Computed values

PBEsol+DMFT run on tetragonal magnesium chromium telluride MgCr2Te4 in I41/amd finished: largest long-lived d-shell local moment in the paramagnetic state = 3.354 μ_B, largest instantaneous d-electron local moment = 3.553 μ_B
DFT-LDA run on rhombohedral sodium indium chloride Na3InCl6 in R3 finished: theoretical largest Eg near the Fermi energy = 3.411 eV, theoretical E_gap (HOMO-LUMO) = 3.411 eV
DFT (PBEsol) run on tetragonal BaAg2BSe4 in I-42m, C-for-B substitution, 1 in every 4 substituted finished: average DOS within approximately ±0.4 eV of the Fermi level = 0.304 states/eV per atom
r2SCAN meta-GGA run on MnSn in P6/mmm, (10-10) surface, 16.9 Å film finished: average DOS within approximately ±0.2 eV of the Fermi level = 0.645 states/eV per atom, spin polarization P close to the Fermi level = -23.98 %, maximum local spin moment = 3.651 μ_B